We ran PBEsol on a Ca dopant on a Ta site in rhombohedral Ba2LaTaO6 [R-3] (1 in every 4 substituted) and found that its calculated widest gap near the Fermi level is 3.300 eV and its calculated gap between filled and empty levels is 0.000 eV. When the (100) face of monoclinic Sr2Ir2Sn [C2/c] (film 9.9 angstroms in thickness) is calculated with HISS, the calculated band gap is 0.00 eV. When Hf2CrIr [P4/mmm] is calculated with r²SCAN, the bulk modulus is 173 GPa. When the (11-20) face of rhombohedral Ti2Ru4PtAl3 [R3m] (film 8.5 angstroms in thickness) is calculated with r2SCAN+SOC, the density of states within about 0.2 eV of the Fermi level is 0.557 states/eV per atom. We ran PBEsol on the (110) face of cubic Fr2NaFeCl6 [Fm-3m] (film 11.0 angstroms in thickness) and found that its net moment is 0.50 μB/atom. When the (111) face of cubic Sc6In2O [Fm-3m] (film 5.1 angstroms in thickness) is calculated with r²SCAN, the work function is 3.99 eV. We ran r²SCAN on tetragonal Hf3V3Nb2Co4 [I4/mmm] (remark: doubtful: it relaxed to a cell whose proportions differ from the given one's by over 8%) and found that its calculated band gap is 0.00 eV. We ran r²SCAN on a Nb dopant on a Pb site in galena (PbS) (1 in every 16 substituted) and found that its lattice constant a is 5.933 Å, its mean distance from the doped site to its 6 nearest neighbours is 2.756 Å and its change in volume per atom is -2.117 %. When a N dopant on a Se site (site 2 of 2) in trigonal W3Se2Te4 [P3m1] (1 in every 8 substituted) is calculated with r²SCAN (remark: doubtful: the moment doesn't fit the electron count, so bands are partly filled on this k-mesh), the net spin moment of the cell is 0.716 μB and the largest spin moment on one atom is 0.101 μB. When the (001) surface of ScSbO4 [P21/c] (10.5 Å film) is calculated with HSE06, the surface energy is 1.45 J/m2. We ran HSE06 on the (110) surface of MnP-type PdSi [Pnma] (7.3 Å film) and found that its density of states within about 0.2 eV of the Fermi level is 0.216 states/eV per atom. We ran HSE12s on the (101) face of tetragonal V5Cr4Zn [P4/mmm] (film 8.6 angstroms in thickness) and found that its calculated band gap is 0.00 eV. When orthorhombic LuScS2Br2 [Pmm2] is calculated with r²SCAN (remark: doubtful: it includes the strain energy of another functional's geometry), the energy of formation is -2.24 eV/atom. When a sheet of monoclinic ordered MoSe0.5Te1.5 [P2/m] (layer count 1) is calculated with WC (remark: doubtful), the electron affinity is 3.77 eV. When a neutral In-site vacancy in tetragonal InBi3Te4 [I4/mmm] (periodic cell with 40 atoms) is calculated with HSE06 (remark: doubtful), the density of states within about 0.4 eV of the Fermi level is 0.438 states/eV per atom. When a Sr dopant on an Y site in hexagonal YH3O3 [P63/m] (1 in every 4 substituted) is calculated with PBEsol (remark: doubtful: the cell isn't fully relaxed), the net spin moment of the cell is 0.708 μB and the largest spin moment on one atom is 0.028 μB.